At the r2SCAN+rVV10 level, one Ar atom in a-Y₂Si₂O₇ (at one cell's bottleneck, in a ring of 4 Y, 2 Si and 6 O atoms, centred 1.83 Å from the nearest atom of the undisturbed glass, closest contact Ar to O 2.56 Å) (remark: a learned potential made the glass; bonds of the glass change; one of the path's saddles is unconfirmed, so the barrier may be too low) shows a length of the hop over the barrier of 4.0 Å, a largest net move of an atom of the glass in the hop over the barrier of 1.6 Å, a barrier of that single hop from its shallower side (at coarser settings) of 0.87 eV and a barrier of that single hop from its deeper side (at coarser settings) of 2.36 eV.
At the HISS level, V_N near the Si₃N₄/Si(111) interface (depth 0.8 Å in a-Si₃N₄ from interface 1, site with 3 Si bonds, Fermi level at the Si valence-band maximum, referenced to N₂ molecules) (remark: one site in one model; not checked against measurements) shows a formation energy (charge +1) of 2.51 eV, a formation energy (charge 0) of 4.19 eV and a formation energy (charge -1) of 5.39 eV.
According to r2SCAN, P trapped at a vacancy in Pt (space group Fm-3m) (vacancies in equilibrium, under 1 bar of P2, if no compound forms) (remark: not checked against measurements; run without spin, though r2SCAN would give the crystal moments; beyond the dilute limit, so only a formal value) has a log10 of the solubility in P atoms per host atom (100 °C) of 9.1, a log10 of the solubility in P atoms per host atom (400 °C) of 3.6 and a log10 of the solubility in P atoms per host atom (800 °C) of 1.1.
According to DD-PBE0 on HSE06 geometries, Be on B's site next to Be on B's site in h-BN (space group P63/mmc) (at the measured lattice, charge +1, spin 3/2, about C1 symmetry, nucleus: N with 2 B at 1.45 Å and 1 Be at 1.66 Å, 2.68 Å from the atom with the most spin) has an isotropic ¹⁴N hyperfine coupling a of 7.67 MHz, an axial ¹⁴N hyperfine coupling b (A∥ = a + 2b) of 7.80 MHz, a quadrupole coupling eQVzz/h of ¹⁴N of 3.56 MHz and a net spin on the atom (in its Voronoi cell) of 0.494 electrons.
According to r2SCAN with semicore states, an O atom (bonded to 2 In and 1 Ga at 1.85 to 2.11 Å) in indium gallium oxide (amorphous, 2 In per 1 Ga) (non-defective cell, melt-quench realization 4) (remark: such values missed their lab check; a learned potential made the glass) has a quadrupole coupling C_Q of ¹⁷O of 4.28 MHz.
According to r2SCAN, monoclinic (P21/c) Hf0.5Zr0.5O2 with Al on 9.38% of the cation sites and V on 9.38% of the cation sites (stress-free, one quasi-random Hf13Zr13Al3V3O64 cell) (remark: not checked against measurements) has a mean optical permittivity of 4.84.
According to HSE06 on r2SCAN+rVV10 geometries, La/P-codoped HfO₂ in the antipolar Pbca phase, 9.38 cation% La and 9.38 cation% P (zero pressure, one Hf₂₆La₃P₃O₆₄ SQS) (remark: not checked against measurements) has an energy relative to the monoclinic phase of 110.0 meV per formula unit.
According to BEEF-vdW on rev-vdW-DF2 geometries, an ordered monolayer of the phosphonic acid C18H39O3P (R-PO(OH)2 → RPO3* + H2, R = octadecyl) on adsorbate-free Ni(111) surface (3.21 molecules/nm², 1 per cell) (remark: this kind of calculation missed its lab check; such changes were mostly too negative) has a change in work function on coating of -0.72 eV.
According to r2SCAN+rVV10 with HSE06 band edges, the point defect Crᵢ in cubic Al₄AsSb₃ (space group P4̄3m, no. 215) (atomically ordered alloy) (remark: a lower state may be missing; a charge may not be stable; such peaks were too low in GaN) has an emission peak if radiative (electron capture at charge +2) of 1.07 eV.
According to HSE06, the point defect Mn_Zr in m-O₂Zr (charge +1, spin 2, about C1 symmetry, nucleus: O with 1 Mn at 1.87 Å and 2 Zr at 2.10 Å, 1.87 Å from the atom with the most spin) has a principal ¹⁷O hyperfine value (smallest in size) of -1.33 MHz, a principal ¹⁷O hyperfine value (middle in size) of -7.04 MHz, a principal ¹⁷O hyperfine value (largest in size) of 8.05 MHz and a core-polarization part of the isotropic ¹⁷O hyperfine coupling of -0.56 MHz.
According to ωB97M-V//ωB97X-D3(BJ) (ωB97X-V for some structures), the reactant complex of the gas-phase reaction Ru(cymene) + C6H5OH → RuH(OC6H5)(cymene) (triplet; second reactant: a molecular model of a phenolic hydroxyl; surface modeled: an oxidised carbon mask, or a resist; cymene: p-cymene) (remark: not checked against measurements) has an enthalpy at 298 K relative to the separated reactants of -105.0 kJ/mol.
According to DD-PBE0 on HSE06 geometries, the Se_Si–As_Si center in Si (charge 0, spin 1/2, about C3v symmetry, nucleus: Si with 3 Si at 2.33 to 2.34 Å and 1 Se at 2.41 Å, with the most spin, mean of 3 alike) (remark: probably depends on the cell's size) has a net spin on the atom (in its Voronoi cell) of 0.099 electrons.